First-principles data

r2SCAN+SOC run on orthorhombic lithium tantalate (LiTaO3) (Cmcm, No. 63), conduction-band electrons finished: Seebeck coefficient at 600 K and a carrier concentration of 1e+18 cm⁻³ = -590 μV/K, Seebeck coefficient at 600 K and a carrier concentration of 1e+19 cm⁻³ = -393 μV/K, Seebeck coefficient at 600 K and a carrier concentration of 1e+20 cm⁻³ = -209 μV/K, Seebeck coefficient at 600 K and a carrier concentration of 1e+21 cm⁻³ = -71 μV/K
HSE06+SOC run on monoclinic BiHO6Se2 (Cc, No. 9), valence-band holes finished: (S²σ/τ)_max at room temperature = 9.6 ×10¹⁰ W/(m K² s), (S²σ/τ)_max at T = 600 K = 12 ×10¹⁰ W/(m K² s), (S²σ/τ)_max at T = 900 K = 13 ×10¹⁰ W/(m K² s)
HSE06+SOC run on C (R-3m) finished: undoped Seebeck coefficient α at room temperature (scattering rate ∝ DOS) = -28 μV/K, undoped Seebeck coefficient α at 600 K (scattering rate ∝ DOS) = -21 μV/K, undoped Seebeck coefficient α at 900 K (scattering rate ∝ DOS) = -15 μV/K
r2SCAN+rVV10 run on monoclinic AgCd2GaS2Se2 (Cm, No. 8), T/K = 300 finished: median phonon mean free path for heat conduction = 8.9 nm, median group velocity of heat-carrying phonons = 1.4 km/s, τ_median of heat-conducting phonons = 7.4 ps